Calculated properties

At the r2SCAN level, F/Si4/H (strain +1.5%, 1.6e13 e⁻/cm²) shows a Stark-induced change in the band gap of 24 meV. At the VASP and PySCF (embedded CASSCF) level, Cs2LiInF6:Cr³⁺ under a pressure of 1.5 GPa shows a ²E energy above the ground state of 2.442 eV, a Stokes shift ΔE_S(⁴T_2) of 0.364 eV and a luminescence photon energy ħω_em of 1.379 eV. At the VASP (PBEsol) level, as-grown Ge:Ga (Ga concentration 10^18.5 cm⁻³, growth at 700 °C) (remark: in holes, at the solubility limit) shows a log₁₀ of the upper limit on doping in cm⁻³ of 20.83. At the r2SCAN+rVV10 level, Tl3PaS4 (I-43m) shows an E_f of -0.8 eV/atom.